{"formula": "diamond cubic Si", "sg": "Fd-3m", "case": "(311) surface, 16.4 Å film, hydrogen-capped", "xc": "DFT-LDA", "remark": "doubtful: it includes the strain energy of another functional's geometry", "surface energy referenced to the bulk and molecular H2 [J/m²]": 0.269}
{"formula": "Rh2Ni3", "sg": "Immm", "case": "(001) surface, 6.4 Å film", "xc": "r2SCAN+rVV10", "density of states N(E) averaged over approximately E_F ± 0.2 eV [states/eV per atom]": 1.088, "spin polarization ratio near the Fermi energy [%]": -64.41, "maximum atom-resolved spin moment [Bohr magnetons]": 1.123}
{"formula": "CoIn2", "sg": "Fddd", "case": "(100) surface, 5.2 Å film", "xc": "HISS", "density of states N(E) averaged over approximately E_F ± 0.2 eV [states/eV per atom]": 0.319, "spin polarization ratio near the Fermi energy [%]": 19.07, "maximum atom-resolved spin moment [Bohr magnetons]": 1.905}
{"formula": "zircon LuO4V", "case": "substitutional Au on the vanadium site (Au(V)), 1 out of 8", "xc": "HSE06 hybrid DFT", "remark": "doubtful: two programs disagree under PBEsol", "energy of substitution [eV]": 13.47}
{"formula": "γ-CuMoO4", "sg": "P-1", "case": "Cr substituting for Cu (site 2 of 3), 1 in 6", "xc": "r2SCAN meta-GGA", "energy of substitution [eV]": -3.89}
{"formula": "intermetallic Co3Cu2Al2", "sg": "R3m", "case": "(11-20) slab, 6.5 Å thick film", "xc": "N12", "density of states N(E) averaged over approximately E_F ± 0.2 eV [states/eV per atom]": 0.867, "spin polarization ratio near the Fermi energy [%]": -50.33, "maximum atom-resolved spin moment [Bohr magnetons]": 1.716}
{"formula": "La2Ni2PSb", "sg": "P-6m2", "case": "neutral Sb-on-P antisite defect (SbP), supercell size: 24 atoms", "xc": "r2SCAN meta-GGA", "density of states N(E) averaged over approximately E_F ± 0.4 eV [states/eV per atom]": 0.526}
{"formula": "intermetallic LaTa6Sn6", "sg": "P6/mmm", "xc": "vdW-DF3-opt1", "density of states N(E) averaged over approximately E_F ± 0.4 eV [states/eV per atom]": 0.395}
{"formula": "strontium rhodium oxide (SrRh2O6)", "sg": "P-31m", "case": "neutral O vacancy (VO), supercell size: 27 atoms", "xc": "WC", "density of states N(E) averaged over approximately E_F ± 0.4 eV [states/eV per atom]": 0.733, "spin polarization ratio near the Fermi energy [%]": -3.77, "M_tot per cell [Bohr magnetons]": 3.529, "maximum atom-resolved spin moment [Bohr magnetons]": 0.544}
{"formula": "B2F8V", "sg": "C2/m", "xc": "rVV10", "shear modulus (VRH average) [GPa]": 8.41, "polycrystalline Young's modulus (Hill) [GPa]": 21.79, "maximum atom-resolved spin moment [Bohr magnetons]": 2.416, "Poisson's ratio (Hill)": 0.296}
{"formula": "ordered Cd0.5Zn0.5Te", "sg": "R3m", "case": "substitutional Cu on the Zn site (CuZn), 1 out of 7", "xc": "HSE06 hybrid DFT", "theoretical maximum gap around the Fermi energy [eV]": 1.623, "theoretical occupied-unoccupied gap [eV]": 0.000}
{"formula": "quaternary Heusler CoCrFeGa", "sg": "F-43m", "case": "substitutional Mo on the Cr site (MoCr), 1 out of 8", "xc": "MS-PBEl", "remark": "doubtful", "density of states N(E) averaged over approximately E_F ± 0.4 eV [states/eV per atom]": 0.411, "spin polarization ratio near the Fermi energy [%]": 67.83, "M_tot per cell [Bohr magnetons]": 16.01, "maximum atom-resolved spin moment [Bohr magnetons]": 2.539}